DFT results

O vacancy with added 2 H near the interface of amorphous SiO2 on amorphous InGaZnO4 (model 2), 1.8 Å into the amorphous SiO2 from interface 2
functional: r²SCAN
remark: one site in one model; the passivant doesn't stay bonded at the defect; its depth differs with its charge; this method missed its lab check
O–H interatomic distance, q = +4: 0.968 angstrom
ν̃_harm(O-H), charge state +4: 3729 cm-1
anharmonic oxygen-hydrogen stretching wavenumber, charge +4: 3555 cm-1
O-D stretch frequency in the harmonic approximation, charge state +4: 2714 cm-1
anharmonic O-D stretch wavenumber at charge state +4: 2622 cm-1